Simulation summary

With HSE, we obtain for the (10-10) facet of hexagonal ZrIrP (P-62m) (16.6-Å-thick slab) a N(E) within ~0.2 eV of E_F of 0.291 states/eV per atom.

Calculations on rhombohedral ordered ScGa0.5Al0.5O3 (R-3) with r²SCAN yield an E_f of -3.2 eV/atom.